Calculated properties

At the r2SCAN+rVV10 level, cubic SrTe(100)/orthorhombic BaSiO3(001) shows a work of separation of 0.48 J/m², a shortest distance across of 2.48 Å and an interface dipole of 1.42 eV.
At the r2SCAN+rVV10 level, a bilayer of BaPSe3 shows a normal stiffness of 61.9 GPa/nm, a shear stiffness of 9.6 GPa/nm and a gap between the layers' outermost nuclei of 3.129 Å.
According to r2SCAN with hybrid band edges, a film of amorphous TixHf1−xO2 (x = 0.6) on GaSb (remark: a learned potential made the glass; this method failed its lab check) has an electron barrier of 0.994 eV and a hole barrier of 3.404 eV.
According to r2SCAN+rVV10, cubic BaZrO3(100)/cubic RuAl(100) (remark: it rests on a soft mode; this method missed its lab check) has a static permittivity of the film along the normal of 49.0.
According to r2SCAN+rVV10, cubic TiRu(100)/tetragonal PbF4(001) has a shortest distance across of 1.94 Å and an interface dipole of -4.27 eV.
At the r2SCAN with HSE06 band edges level, the NiGe/CdS(10-10) contact (remark: this method failed a lab check: a barrier's change between two contacts on one III–V crystal; this method failed a lab check: a barrier's change between two nitrides or other such compounds on Si or Ge) shows an electron barrier of 0.38 eV and a hole barrier of 1.79 eV.
According to r2SCAN+rVV10, the AgMg(110)–PtSi(111) interface has a spacing of 1.77 Å.
At the r2SCAN+rVV10 with HSE06 band edges level, fcc Ag(110) on an orthorhombic Sb2Se3(100) substrate (remark: this method failed a lab check: a barrier's change between two metals on one substrate) shows an electron barrier of 0.22 eV and a hole barrier of 1.12 eV.
At the r²SCAN level, the VNi2/ZnO(000-1) contact shows an interface energy of 0.19 J/m².
At the r²SCAN level, a film of amorphous Hf0.8Ca0.2O1.8 on GaN (remark: a learned potential made the glass) shows an insulator density of 7.705 g/cm³ and an insulator's optical permittivity of 3.815.
According to r²SCAN, a film of amorphous B0.7Hf0.3O1.65 on GaN (remark: a learned potential made the glass) has an insulator density of 4.032 g/cm³ and an insulator's optical permittivity of 2.615.
According to r²SCAN, thallium occupying the germanium site at the interface of GaAs grown on (001)-oriented germanium (1.55 x 10^14 cm^-2) has an energy relative to the main interface site (in place of Ge, in the interior of Ge) of 0.60 eV, an energy relative to the main interface site (in place of Ge, in the seventh atomic layer of Ge) of 0.61 eV, an energy relative to the main interface site (in place of Ge, in the third atomic layer of Ge) of 0.61 eV, an energy relative to the main interface site (in place of Ge, in the second atomic layer of Ge) of 0.65 eV and an energy relative to the main interface site (in place of Ge, in the first atomic layer of Ge) of 0.00 eV.
At the r2SCAN+rVV10 level, cubic PtP2(100)/orthorhombic PdSe2(001) shows a work of separation of 0.95 J/m², a shortest distance across of 2.40 Å and an interface dipole of 0.40 eV.
According to a dielectric-dependent hybrid + SOC, LaAlO3/NaNbO3 on LSAT(001) has a hole barrier from the first layer into the second of 0.184 eV, a calculated first layer's gap of 5.449 eV and a calculated second layer's gap of 3.539 eV.
At the r2SCAN+rVV10 with HSE06 band edges level, cubic HoTl(110) on a ferroelectric orthorhombic ZrO2(110) substrate (remark: this method failed a lab check: a barrier's change between two metals on one substrate; 4f levels left out) shows an electron barrier of 0.90 eV and a hole barrier of 4.60 eV.
At the r2SCAN+rVV10 level, orthorhombic Au2O3(100)/GaSe(0001) [P63/mmc] shows a work of separation of 0.45 J/m², a shortest distance across of 2.52 Å and an interface dipole of 1.33 eV.